Within rev-vdW-DF2//r²SCAN+rVV10, HfCp2Cl2 adsorbed on amorphous SiO2 with 4.1 OH per nm² (molecularly adsorbed at 0.69 per nm²) (remark: the same calculation in r2SCAN+rVV10 missed its lab check; one small patch, and a learned potential made the glass; the surface is metastable, as it has a lower form) is found to have an energy of adsorption, negative when adsorption is favorable of -1.16 eV.

Within ωB97M-V//r²SCAN+rVV10, SiMe3Cl adsorbed on hydroxylated monoclinic HfO2(-111), with 2.3 terminal OH and 2.3 bridging OH per nm² (molecularly adsorbed at 0.76 per nm²) (remark: not checked against measurements; at best metastable, as a reacted form is lower in r2SCAN+rVV10) is found to have an energy of adsorption, negative when adsorption is favorable of -0.90 eV.

Within r²SCAN+rVV10, trisilylamine adsorbed on Si(100)-(2×1), with one OH and one H on each dimer, and every OH on the same side of the row (coverage 0.85 per nm², intact) (remark: not checked against measurements) is found to have an energy of adsorption, negative when adsorption is favorable of -0.59 eV.